{"compound": "α-Zr", "space_group": "P63/mmc", "system": "(10-11) surface", "observed": "Zr (α (hcp), P63/mmc): mean surface energy 1.9 J/m²", "method": "r2SCAN+rVV10", "surface energy σ [J/m2]": 1.93}
{"compound": "Zr3GeO(131) surface", "space_group": "Cmcm", "method": "DFT (r2SCAN)", "surface energy σ [J/m2]": 1.68}
{"compound": "BeMgSe2(102) surface", "space_group": "I-42d", "method": "r2SCAN+rVV10", "surface energy σ [J/m2]": 0.62}
{"compound": "Cu3La4O4S4(114) surface", "space_group": "I-42m", "method": "DFT (r2SCAN)", "surface energy σ [J/m2]": 0.67}
{"compound": "LiH(100) surface", "space_group": "Fm-3m", "method": "DFT (r2SCAN)", "surface energy σ [J/m2]": 0.37}
{"compound": "Nb2CBi2(0001) surface", "space_group": "R-3m", "method": "r2SCAN+D4", "surface energy σ [J/m2]": 0.16}
{"compound": "AlMn5(102) surface", "space_group": "P2/m", "method": "DFT (r2SCAN)", "remark": "perhaps lowered by a distortion", "surface energy σ [J/m2]": 1.56}
{"compound": "InNiLa(11-21) surface", "space_group": "P-62m", "system": "no spin", "method": "DFT (r2SCAN)", "surface energy σ [J/m2]": 0.97}
{"compound": "ordered InTe0.5Se0.5(01-15) surface", "space_group": "R3m", "method": "DFT (r2SCAN)", "remark": "may be polar", "surface energy σ [J/m2]": 0.39}
{"compound": "LaNi2Al5", "space_group": "Immm", "system": "(100) surface, no spin", "method": "DFT (r2SCAN)", "surface energy σ [J/m2]": 1.58}
{"compound": "Mo6ScNa9O24(02-21) surface", "space_group": "R-3", "method": "DFT (r2SCAN)", "surface energy σ [J/m2]": 0.44}
{"compound": "Pd2Lu7Te2(011) surface", "space_group": "Imm2", "method": "DFT (r2SCAN)", "surface energy σ [J/m2]": 0.82}